Calculated properties

Be at the Cu/β-Si$_3$N$_4$ coincidence phase boundary, (111) plane of Cu against (0001) plane of β-Si$_3$N$_4$, ground-state solute site, one solute per 0.50 nm² of interface, lattice-matched at 9:1 surface cells with a 0° twist, Si$_3$N$_4$ strained by -0.3% and -0.3% | r2SCAN (remark: an idealized interface, with no sites tried inside the Si3N4) | closest Be-N separation at the solute atom 1.67 Å | atoms-in-molecules (AIM) charge of the Be solute atom 1.44 e | Voronoi atomic volume of segregated Be 11.2 Å^3